First-principles data

| Formula | Case | Functional | Remark | Result |
|---|---|---|---|---|
| Ni(CO)4 on Al/Ni-terminated NiAl(110) in the presence of preadsorbed CO (4.3 × 10¹⁴ cm⁻²) | simulation cell of 0.94 nm² in the surface plane | rev-vdW-DF2 | an adsorbed state may be short-lived; it may split as it lands | adsorbate-induced work function change 0.14 eV |
| atomic O adsorbed on Al-terminated γ-TiAl(110) precovered with 13.9 N per nm² | simulation cell of 1.37 nm² in the surface plane | rev-vdW-DF2 | the surface itself rearranges; the layer rearranges into a lower form than its reference; an adsorbed state may be short-lived; the layer has a lower arrangement that the search missed; may include a further rebuilding of the surface | adsorbate-induced work function change 0.19 eV; highest-frequency harmonic mode of the adsorbate 658 cm^-1 |
| AlH(CH3) on Al-terminated Al3Ti(110) with 17.9 Ti atoms per nm² preadsorbed | simulation cell of 1.4 nm² in the surface plane | rev-vdW-DF2 | the program warned about an electronic state | adsorbate-induced work function change -0.07 eV; highest-frequency harmonic mode of the adsorbate 2909 cm^-1 |
| ruthenocene on clean W(110) | 0.88 intact molecules per nm² | r²SCAN+rVV10 | partly dissociated, with a bond stretched by over 18% | work function shift upon adsorption -1.28 eV |